Within r2SCAN on HSE06 geometries, Nb on Zr's site next to Sc on Zr's site in monoclinic ZrO2 in P21/c (charge -1, spin 1/2, about C1 symmetry, nucleus: Zr with 7 O at 2.04 to 2.29 Å, 3.41 Å from the atom with the most spin) (remark: hardly checked against measurements for such a metal; the isotropic part is numerically unsure by about 3 MHz; the isotropic part lacks core polarization; in a test radical the isotropic part was over 25% off the all-electron value) is found to have an isotropic ⁹¹Zr hyperfine coupling a of -12.9 MHz.